Calculated properties

| formula | system | method | bond length Br-Br [Å] | bond length Br-Al (to the surface) [Å] | height above the adsorbate-free surface's top heavy atom [Å] |
|---|---|---|---|---|---|
| bare (0001) surface of α-Al2O3 | Br atom (bonded to Br, and to Al of the surface) of intact adsorbed Br2, coverage 0.73 per nm² | r²SCAN+rVV10 | 2.36 | 2.51 | 2.3 |